compound, space group, system, functional, remark, result
Na3GdB2O6, No. 14, -, r2SCAN, without LO-TO splitting, maximum zone-center phonon frequency (no LO-TO splitting) 1351 cm-1
ordered Cd0.5Zn0.5Se0.5S0.5, No. 156, -, r2SCAN, -, maximum e33 over all directions 0.33 C/m²; maximum d33 over all directions 8.5 pC/N; largest shear piezoelectric strain coefficient 15.9 pC/N; abs(dh) 0.6 pC/N; highest longitudinal piezoelectric coefficient g 94.1 mV m/N; maximum thickness-mode electromechanical coupling coefficient k_t² 1.5 %
antimony trisulfide, No. 14, -, r²SCAN + spin-orbit coupling, -, "relaxation-time-normalized electrical conductivity of the undoped crystal along its most conductive axis at 900 K 0.00022 ×10¹⁸ per Ω m s; σ2/τ (undoped, 900 K) 0.00012 ×10¹⁸ per Ω m s; undoped σ/τ along the least conducting axis at 900 K 0.00011 ×10¹⁸ per Ω m s"
CaP4O11, No. 14, -, r2SCAN, -, "√⟨u_a²⟩ of Ca at 298 K 0.098 Å; RMS atomic displacement (Ca, b axis, 298 K) 0.099 Å; root-mean-square displacement of calcium along the c axis at 298 K 0.089 Å; √⟨u_a²⟩ of P at 298 K 0.103 Å; RMS atomic displacement (P, b axis, 298 K) 0.093 Å; root-mean-square displacement of phosphorus along the c axis at 298 K 0.110 Å"
ordered W0.25Mo0.75SeS, No. 156, -, HSE06 + spin-orbit coupling, -, relaxation-time-normalized electrical conductivity of the undoped crystal parallel to the a axis at 600 K 0.0012 ×10¹⁸ per Ω m s; relaxation-time-normalized electrical conductivity of the undoped crystal parallel to the a axis at 900 K 0.038 ×10¹⁸ per Ω m s
Nb3HfO6, No. 148, -, r²SCAN + spin-orbit coupling, "The undoped crystal's own electrons and holes change the coefficient by 10 μV/K or more up to 10¹⁸ per cm³ at 900 K, and the second set's often at heavier doping and lower temperature too. Those values hang on the gap, and on giving electrons and holes the same relaxation time. r2SCAN usually makes a gap too narrow. HSE06 gives these bands a gap of 2.00 eV", intrinsic Seebeck coefficient along the a axis at 900 K 367 uV/K; intrinsic c-axis thermopower at 900 K -24 uV/K
Ca2(Se2O5)(SeO3), P-1, -, r2SCAN, -, constant-volume specific heat capacity at 298 K 0.562 J/g·K
PrCo2B2, I4/mmm, -, r2SCAN, -, energy below which phonons contribute half of the electrical resistivity at 77 K 14 meV
TlNaF4, No. 152, -, r2SCAN, -, highest polar longitudinal optical phonon frequency 467 cm-1
Sc3MgRu2, P4/mmm, -, r2SCAN, -, average on-site IFC (Sc) 122 N/m; average on-site IFC (Mg) 54 N/m; average on-site IFC (Ru) 140 N/m
magnesium hexafluorotitanate, No. 148, at 300 K, r2SCAN, -, "κL along a 3.8 W/(m·K); κL,b 3.8 W/(m·K); κph ∥ c 4.8 W/(m·K)"
ordered BaSe0.8S0.2, No. 71, at 300 K, r²SCAN+rVV10, -, lattice thermal conductivity 5.6 W/(m·K); lattice contribution to thermal conductivity in the isotopically pure limit 5.7 W/(m·K); phonon thermal conductivity for a grain size of 100 nm 3.5 W/(m·K); lattice heat diffusivity 4.9 mm²/s; ρc_v 1.14 MJ/(m³ K); anharmonic phonon linewidth as a percentage of phonon frequency (weighted by heat capacity) 1.4
MoW2Se4S2, No. 156, -, r²SCAN and r²SCAN+rVV10, signs depend on the cell's orientation, electro-optic tensor element r33 0.60 pm/V; electro-optic tensor element r22 0.39 pm/V; electro-optic tensor element r51 -0.21 pm/V; electro-optic tensor element r13 -0.07 pm/V
nickel phosphorus triselenide, No. 12, at 600 K, r²SCAN+rVV10, -, third-order anharmonic force in classically sampled thermal configurations as a percent of the harmonic force 23; four-phonon share of heat-carrying phonon scattering in per cent 10; percentage of κ_lat carried by phonon coherences 4
AlGeSe, R-3m, -, HSE06 + spin-orbit coupling, -, undoped electrical conductivity over relaxation time at 600 K 4.2e-05 ×10¹⁸ per Ω m s; undoped electrical conductivity over relaxation time at 900 K 0.0042 ×10¹⁸ per Ω m s
La3Sc5O12, Ia-3d, at 600 K, r2SCAN, -, frequency below which phonons contribute 50% of κL in 100 nm grains 46 cm-1; frequency below which phonons contribute 90% of κL in 100 nm grains 206 cm-1